La2CoNi7Zn2 [P-6m2], +1% biaxial strain in the (0001) plane
functional: PET-OMat-S (machine-learned potential)
energy relative to the unstrained cell: 1.987 meV/atom
mean in-plane stress, positive in tension: 2.100 GPa